{"compound": "CdZn3S4", "space_group": "P-4m2", "system": "on the lattice of CdZn3Se4", "method": "PET-MAD-S 1.6 (machine-learned potential)", "remark": "without LO-TO splitting", "highest optical phonon frequency at Γ [1/cm]": 269}
{"compound": "Heusler ScCu2In", "space_group": "Fm-3m", "system": "+1% biaxial strain in the (001) plane", "method": "DFT (LDA)", "calculated bandgap [eV]": 0.0}
{"compound": "Ga3PSb2", "space_group": "Imm2", "method": "hybrid DFT (HSE06)", "calculated minimum direct band gap [eV]": 0.944}
{"compound": "Mg₄ZnO₅", "space_group": "R-3m", "method": "rigid-ion Morse (force field)", "compression modulus [GPa]": 172}
{"compound": "Nb₂CoIr", "space_group": "P4/mmm", "method": "DFT (r2SCAN)", "average volume per atom [A^3/atom]": 15}
{"compound": "CsScTe2", "space_group": "P63/mmc", "method": "DFT (r2SCAN)", "harmonic mean of the directional hole effective masses [mₑ]": 0.383}
{"compound": "Sr₂H₂BrI", "space_group": "P4mm", "method": "r2SCAN+D3(BJ)", "harmonic mean of the directional hole effective masses [mₑ]": 0.686}
{"compound": "NiAg₃", "space_group": "Pmmm", "method": "DFT (r2SCAN)", "lowest optical phonon frequency at Γ (imaginary shown as negative) [1/cm]": 92.02}